- ZnSe: revPBE+D3(BJ) calculated band gap Eg 1.49 eV; vs measured: band gap 2.58 eV (298 K, direct)
- ordered Sr1.5Ca0.5Pd2In [P1]: DFT-r2SCAN DOS within ~0.4 eV of EF 0.428 states/eV per atom, formation energy referenced to the C2/c phases of Sr2Pd2In and Ca2Pd2In 5.730 meV per atom
- HfTi2N2O [I4mm], neutral Ti vacancy (next to 5 N and 1 O), 30-atom cell: DFT (LDA) mean outward relaxation of the nearest neighbours around the defect 0.061 Å, largest displacement of a host atom 0.143 Å
- half-Heusler NbFeSb, Vac_{Fe}⁰, cell size N_atoms = 24: DFT-PBEsol mean outward relaxation of the nearest neighbours around the defect -0.050 Å, largest displacement of a host atom 0.093 Å
- CrSe2 [P63/mmc], B_{i}⁰, 24-atom supercell at +1% equibiaxial strain parallel to (0001), Se-rich growth conditions: DFT-r2SCAN (remark: doubtful: it includes the strain energy of another functional's geometry) formation energy E_f 1.45 eV
- Cd2Sn2AsP3 [C2]: DFT-r2SCAN heat of formation -0.18 eV atom⁻¹
- ZrSnS4 [P2/m], nanosheet, 2 monolayers: r2SCAN+rVV10 valence band maximum below the vacuum level 6.92 eV
- α-TiO [C2/m], (100) surface, 14.1 Å film: DFT-PBEsol mean nearest-neighbor separation 1.970 Å, separation of the film's two opposite outermost atomic planes 12.91 Å, minimum interatomic distance 1.812 Å